DFT results

We ran HSE12s on tetragonal ZnHg2MgSe4 (space group I-42m, no. 121) and found that its ΔH_mix relative to Hg3ZnSe4 (I-42m) and Mg3ZnSe4 (I-42m) is 2.448 meV atom⁻¹.